Calculated properties

- 6L WS2 (AbA BcB AbA BcB CaC AbA), stacking sequence read from the bottom up, capital letters denote anions: optB86b-vdW (remark: not checked against measurements) spacing between the facing atomic planes of layers 1 and 2 (from the bottom) 3.067 Å, spacing between the facing atomic planes of layers 2 and 3 (from the bottom) 3.066 Å, spacing between the facing atomic planes of layers 3 and 4 (from the bottom) 3.066 Å, spacing between the facing atomic planes of layers 4 and 5 (from the bottom) 3.065 Å, spacing between the facing atomic planes of layers 5 and 6 (from the bottom) 3.067 Å
- a 5-layer stack of MoSe2 in AbA BcB AbA BcB CaC stacking, sites lettered from the bottom, anions in capitals: r²SCAN+rVV10 spacing between the facing atomic planes of layers 1 and 2 (from the bottom) 3.251 Å, spacing between the facing atomic planes of layers 2 and 3 (from the bottom) 3.245 Å, spacing between the facing atomic planes of layers 3 and 4 (from the bottom) 3.245 Å, spacing between the facing atomic planes of layers 4 and 5 (from the bottom) 3.250 Å
- a 3-layer stack of α-In2Se3-type Ga2Se3 (fourfold side up) in AcBbA BaCcB CbAaC stacking, sites lettered from the bottom, anions in capitals: DFT (LDA) (remark: not checked against measurements; rough, as the gap is nearly or fully closed) spacing between the facing atomic planes of layers 1 and 2 (from the bottom) 3.070 Å, spacing between the facing atomic planes of layers 2 and 3 (from the bottom) 3.066 Å
- AbbA-BccB-CaaC-BccB-stacked 4-layer GaSe, stacking sequence read from the bottom up, capital letters denote anions: rev-vdW-DF2 (remark: not checked against measurements; sensitive to the choice of valence shells) spacing between the facing atomic planes of layers 1 and 2 (from the bottom) 3.212 Å, spacing between the facing atomic planes of layers 2 and 3 (from the bottom) 3.209 Å, spacing between the facing atomic planes of layers 3 and 4 (from the bottom) 3.211 Å